First-principles data

formula & space group & system & theory & remark & result \\
\hline
ferroelectric orthorhombic HfO$_2$ & - & Pb$_{Hf}$ defect & r2SCAN with HSE06 band edges & a further charge may be stable & highest stable charge 0.00 e; lowest stable charge -2 e \\
rhombohedral Sb$_2$Te$_3$ & - & Cu$_{Sb}$ defect & HSE & a further charge may be stable; this method missed its lab check & highest stable charge 0.00 e; lowest stable charge -2 e \\
B-Nb$_2$O$_5$ & - & Al$_{Nb}$ defect & HSE & a further charge may be stable & highest stable charge 0.00 e; lowest stable charge -2 e \\
tetragonal ZrO$_2$ & - & Ga$_{Zr}$ defect & r2SCAN with HSE06 band edges & this method missed its lab check & highest stable charge 1 e \\
rhombohedral YOF & R-3m & interstitial Ti & DD-RSH-CAM & a lower state may be missing; a further charge may be stable; this method missed its lab check & highest stable charge 4 e; lowest stable charge 0.00 e \\
GaP & - & C$_{P}$ defect & DD-RSH-CAM & this method missed its lab check & highest stable charge 0.00 e; lowest stable charge -1 e \\
zinc-blende GeSi & F-43m & Sb on Si's site & DD-RSH-CAM & a further charge may be stable; this method missed its lab check & highest stable charge 1 e; lowest stable charge 0.00 e \\
ordered PbZr$_{0.5}$Ti$_{0.5}$O$_3$ & R3m, No. 160 & F$_{O}$ defect, 9b site, 1 Ti and 1 Zr neighbors at an average distance of 2.05 Å & HSE & a further charge may be stable; this method missed its lab check & highest stable charge 1 e; lowest stable charge 0.00 e \\
rutile SnO2 & P42/mnm & As on O's site & HSE & a further charge may be stable; not checked against measurements & highest stable charge 5 e \\
AlAs & - & Ti$_{Al}$ defect & r2SCAN with HSE06 band edges & this method missed its lab check & highest stable charge 1 e; lowest stable charge -1 e \\
h-BN & P63/mmc & Ce on B's site & r2SCAN+rVV10 with HSE06 band edges & not checked against measurements & highest stable charge 1 e; lowest stable charge -1 e \\
ordered In$_{0.125}$Al$_{0.875}$N & Cm, No. 8 & Fe$_{In}$ defect, chemically ordered alloy & HSE & this method missed its lab check & highest stable charge 1 e; lowest stable charge -1 e \\
YAG (Y$_3$Al$_5$O$_{12}$) & - & Zr$_{Y}$ defect & DD-RSH-CAM & this method missed its lab check & highest stable charge 1 e \\
alpha-GeSe & - & Ru$_{i}$ defect & HSE & a lower state may be missing; a further charge may be stable; this method missed its lab check & highest stable charge 2 e; lowest stable charge -2 e \\
4H-SiC & - & Ru$_{i}$ defect & DD-RSH-CAM & a lower state may be missing; a further charge may be stable; this method missed its lab check & highest stable charge 2 e; lowest stable charge -2 e \\
ZnInGaO4 & R3m & Zr on Ga's site & DD-RSH-CAM & a further charge may be stable; this method missed its lab check & highest stable charge 1 e; lowest stable charge 0.00 e \\
wurtzite ZnO & P63mc & As on O's site & DD-RSH-CAM & a further charge may be stable; this method missed its lab check & highest stable charge 3 e; lowest stable charge -1 e \\
ordered inverse spinel Zn$_2$SnO$_4$ & P4$_1$22, No. 91 & Ag$_{Sn}$ defect & r2SCAN with HSE06 band edges & - & highest stable charge 1 e; lowest stable charge -2 e \\
2H-MoSe$_2$ & - & Sn$_{Se}$ defect & r2SCAN+rVV10 with HSE06 band edges & - & highest stable charge 0.00 e; lowest stable charge -2 e \\
YAl$_3$N$_4$ & Cm, No. 8 & O$_{N}$ defect, ordered alloy, substitution at a 2a site surrounded by 2 aluminum and 2 yttrium atoms, on average 1.99 Å away & DD-RSH-CAM & a lower state may be missing; a further charge may be stable; this method missed its lab check & highest stable charge 1 e; lowest stable charge -1 e \\
V-for-Mo substitution in 4% biaxially tensile-strained freestanding monolayer 2H-MoS$_2$ & - & - & dielectric-dependent range-separated hybrid r2SCAN & a charge is only barely stable & highest stable charge 1 e; lowest stable charge -1 e \\
α-Si$_3$N$_4$ & - & Mg$_{i}$ defect & DD-RSH-CAM & a further charge may be stable; a lower state may be missing; this method missed its lab check & highest stable charge 2 e; lowest stable charge 0.00 e \\
I_Te in free-standing monolayer 2H-MoTe$_2$ & - & - & HSE & - & highest stable charge 1 e; lowest stable charge -1 e \\
InP & - & Cd$_{In}$ defect & DD-RSH-CAM & this method missed its lab check & highest stable charge 0.00 e; lowest stable charge -1 e \\